Calculated properties

Crystal; System; Functional; Remark; Binding energy of the complex for La_Hf (q = +1) + Sc_Hf (q = 0) ⇌ (La_Hf–Sc_Hf) (q = +1) (positive = bound) [eV]
ferroelectric orthorhombic hafnium dioxide; La dopant on a Hf site neighboring a Sc dopant on a Hf site; PBE0; "the host may rearrange around La_Hf–Sc_Hf(+1); the host may rearrange around La_Hf(+1)"; 1.01